DFT results

crystal & symmetry & case & method & remark & result \\
\hline
InY₈Sb₃Te₄ & R-3m, #166 & - & MACE-MPA-0 (machine-learned potential) & - & elastic modulus C44 45.67 GPa; isotropic Poisson ratio (VRH) 0.267; polycrystalline longitudinal sound velocity 3.980 km/s; transverse elastic wave velocity in the polycrystal 2.243 km/s; Debye temperature (elastic) 239.2 K \\
PtNi5 & P-62m & - & SevenNet-0 (machine-learned potential) & - & elastic modulus C44 59.75 GPa; isotropic Poisson ratio (VRH) 0.366; polycrystalline longitudinal sound velocity 5.162 km/s; transverse elastic wave velocity in the polycrystal 2.374 km/s; Debye temperature (elastic) 350.9 K \\
AgHfSi₂ & P4/nmm, #129 & - & PET-OMat-S (machine-learned potential) & - & elastic modulus C44 73.46 GPa; isotropic Poisson ratio (VRH) 0.283; polycrystalline longitudinal sound velocity 4.897 km/s; transverse elastic wave velocity in the polycrystal 2.693 km/s; Debye temperature (elastic) 348.6 K \\
Mn3Au5 & P4/mmm & - & PET-OMat-S (machine-learned potential) & - & elastic modulus C44 58.86 GPa; isotropic Poisson ratio (VRH) 0.407 \\
Na2ZnSiSe4 & I-4 & at 2 GPa & DFT (PBEsol) & - & elastic modulus C44 16.26 GPa \\
Ni₂Fe₂Co₃Mn & P-4m2, #115 & - & PET-OMat-S (machine-learned potential) & not the ground state & elastic modulus C44 98.81 GPa; isotropic Poisson ratio (VRH) 0.332; polycrystalline longitudinal sound velocity 4.989 km/s; transverse elastic wave velocity in the polycrystal 2.504 km/s; Debye temperature (elastic) 372.6 K \\
Ti4Al3 & P6/mmm & - & EAM (force field) & doubtful: it relaxed to a cell whose proportions differ from the given one's by over 8% & elastic modulus C44 31.02 GPa; isotropic Poisson ratio (VRH) 0.340; polycrystalline longitudinal sound velocity 6.849 km/s; transverse elastic wave velocity in the polycrystal 3.372 km/s; Debye temperature (elastic) 440.4 K \\
Co4Ga3Ge & R-3m & on the lattice of Co4Ga3Sn & MACE-MPA-0 (machine-learned potential) & - & elastic modulus C44 36.79 GPa; isotropic Poisson ratio (VRH) 0.330; polycrystalline longitudinal sound velocity 4.412 km/s; transverse elastic wave velocity in the polycrystal 2.223 km/s; Debye temperature (elastic) 317.4 K \\
HgMn₂C & R-3m, #166 & - & PET-OMat-S (machine-learned potential) & - & elastic modulus C44 42.63 GPa; isotropic Poisson ratio (VRH) 0.281; polycrystalline longitudinal sound velocity 4.053 km/s; transverse elastic wave velocity in the polycrystal 2.236 km/s; Debye temperature (elastic) 317.5 K \\
Sc8Ge4TeSe3 & R-3m & - & PET-OMat-S (machine-learned potential) & - & elastic modulus C44 56.23 GPa; isotropic Poisson ratio (VRH) 0.257; polycrystalline longitudinal sound velocity 5.035 km/s; transverse elastic wave velocity in the polycrystal 2.879 km/s; Debye temperature (elastic) 341.5 K \\
Sc5Ag4Al & P4/mmm & - & MACE-MPA-0 (machine-learned potential) & - & elastic modulus C44 52.52 GPa; isotropic Poisson ratio (VRH) 0.283; polycrystalline longitudinal sound velocity 4.573 km/s; transverse elastic wave velocity in the polycrystal 2.515 km/s; Debye temperature (elastic) 306.4 K \\
PtKH₃ & P6₃/mmc, #194 & - & DFT (PBEsol) & - & elastic modulus C44 5.95 GPa; isotropic Poisson ratio (VRH) 0.281 \\
Pd₃NiCo₄ & R-3m, #166 & - & EAM (force field) & - & elastic modulus C44 51.89 GPa; isotropic Poisson ratio (VRH) 0.348; polycrystalline longitudinal sound velocity 5.035 km/s; transverse elastic wave velocity in the polycrystal 2.432 km/s; Debye temperature (elastic) 348.4 K \\
lutetium scandate & R3c, #161 & - & DFT (PBEsol) & - & elastic modulus C44 80.86 GPa; highest Γ-point phonon frequency of the simulation cell 632.2 cm^-1; isotropic Poisson ratio (VRH) 0.298; polycrystalline longitudinal sound velocity 6.150 km/s; transverse elastic wave velocity in the polycrystal 3.298 km/s; Debye temperature (elastic) 474.2 K \\
SrNa₂Se₂ & P-3m1, #164 & - & MACE-MPA-0+D3(BJ) (machine-learned potential) & - & elastic modulus C44 23.84 GPa; isotropic Poisson ratio (VRH) 0.255; polycrystalline longitudinal sound velocity 4.224 km/s; transverse elastic wave velocity in the polycrystal 2.424 km/s; Debye temperature (elastic) 267.3 K \\
Hg₄SrGe₃ & P4/mmm, #123 & - & MACE-MPA-0 (machine-learned potential) & - & elastic modulus C44 7.78 GPa; isotropic Poisson ratio (VRH) 0.425 \\